Calculated properties

According to harmonic transition-state theory on r2SCAN+rVV10//rev-vdW-DF2, the reaction of adsorbed MoF6 with adsorbed SiH3 to form adsorbed MoF5 and SiH3F on Mo(110) (remark: the same calculation in rev-vdW-DF2 missed its lab check on barriers; an adsorbed state has a lower form, perhaps behind a barrier; only an estimate, as no saddle converged) has a log10 of the forward rate constant in s⁻¹ (200 °C, per site at unit coverages) of -0.2, a log10 of the forward rate constant in s⁻¹ (300 °C, per site at unit coverages) of 2.0 and a log10 of the forward rate constant in s⁻¹ (400 °C, per site at unit coverages) of 3.6. According to harmonic transition-state theory on r2SCAN+rVV10//rev-vdW-DF2, breakdown of Ru(PF3)5* into Ru(PF3)4* and PF3* on an Ru(0001) surface carrying a preadsorbed O layer of 7.5 atoms per nm² (surface cell area 1.59 nm²) (remark: the same calculation in rev-vdW-DF2 missed its lab check on clean surfaces' barriers) has a log10 of the forward rate constant in s⁻¹ (200 °C) of 2.8, a log10 of the forward rate constant in s⁻¹ (300 °C) of 4.5, a log10 of the forward rate constant in s⁻¹ (400 °C) of 5.7 and a log10 of the reaction probability per collision from the gas (300 °C, if the layer doesn't block it) of -5.5.